First-principles data

With mBEEF, we obtain for Ni2MnFe (Pmmm) (remark: doubtful: it includes the strain energy of another functional's geometry) an enthalpy of formation of -0.08 eV per atom.

With HLE17, we obtain for GaNiF5 (No. 71) (remark: doubtful) a m_e* of 5.73 m0.

With r2SCAN+D3(BJ), we obtain for TaPtS2Se2 (Pm) (remark: doubtful: it includes the strain energy of another functional's geometry) an enthalpy of formation of -0.69 eV per atom.

Calculations on P8O9 (No. 166) with r2SCAN+D3(BJ) yield a D(E) averaged from about 0.4 eV below to about 0.4 eV above E_F of 0.213 states/eV per atom.

With DFT (r2SCAN), we obtain for Sc4SnSe3 (Cmmm) (on the lattice of Sc4GeSe3) a D(E) averaged from about 0.2 eV below to about 0.2 eV above E_F of 0.420 states/eV per atom, a Hill-averaged shear modulus G_H of 53.83 GPa, a Hill Young's modulus E_H of 136.2 GPa, a VRH Poisson's ratio of 0.265, an isotropic aggregate V_P of 5.588 km/s and a speed of sound (shear waves, polycrystal) of 3.161 km/s.

Calculations on Mg2PbHg2Te5 (R3m) with DFT (r2SCAN) yield a volume of 36.9 Å³ per atom.

With r2SCAN+D3(BJ), we obtain for C12H8O4S4 (No. 20) (-1.2% isotropic strain within the (001) plane) a total energy per atom referenced to zero strain of 0.720 meV per atom and a mean biaxial stress (tension positive) of -0.951 GPa.

With hybrid DFT (HSE06), we obtain for Mg2PbSeTe2 (No. 8) a computed direct gap E_g,dir of 2.531 eV.

Calculations on ZrSi3S8 (No. 12) with rVV10 yield a total-energy difference E − E(ordered P-3m1) of 1.107 meV per atom.

Calculations on NaNCO (No. 160) (+1.2% isotropic strain within the (0001) plane) with GW (G0W0 from PBE) yield a computed band gap of 7.61 eV.

Calculations on Ir2Sb5O12 (No. 12) with DFT (r2SCAN) (remark: doubtful: the average over energy may be far from the value at the Fermi level itself, and can even change the other way) yield a D(E) averaged from about 0.4 eV below to about 0.4 eV above E_F of 0.200 states/eV per atom.

Calculations on CuHf6Te2 (No. 189) with hybrid DFT (HSE06) yield an enthalpy of formation of -0.42 eV per atom.

Measurements on O (solid) at ambient pressure find a density of 1.568 g/cm³ (0 K). With r2SCAN+D3(BJ), we obtain for O (No. 139) (relaxed at 4 GPa from an Fmmm cell) (remark: doubtful: the cell's symmetry or starting geometry may have kept it from a lower structure) a lattice constant a of 2.310 Å, a lattice parameter c of 7.064 Å, a density of 2.820 g/cm³, a mean nearest-neighbour (NN) spacing of 1.218 Å and a closest interatomic contact involving oxygen of 1.218 Å.

Calculations on Al2AgS4 (No. 111) with optB88-vdW yield a volume of 22.4 Å³ per atom.

Calculations on HZn2PO5 (P-1) with SevenNet-0 (machine-learned potential) yield an enthalpy of formation of -1.78 eV per atom.

Calculations on Sr4Te3 (R-3m) (-0.8% uniaxial strain along [1-100]) with r2SCAN+D3(BJ)-ATM yield a total energy per atom referenced to zero strain of 0.296 meV per atom and a uniaxial stress (tension positive) of -0.298 GPa.